Calculated properties

Compound & Space group & Theory & ΔH$_f$ [eV/atom] \\
\hline
Cl$_4$Cu$_2$Zn & Fd$\bar{3}$m, no. 227 & DFT-r2SCAN & -0.83 \\
Mg$_3$Na$_4$O$_{10}$Sb$_2$ & C2/m, no. 12 & DFT-r2SCAN & -2.18 \\
URuSb2 & P4/nmm & DFT-r2SCAN & -0.52 \\
CsP$_2$Ru$_2$ & I4/mmm, no. 139 & DFT-PBE & -0.64 \\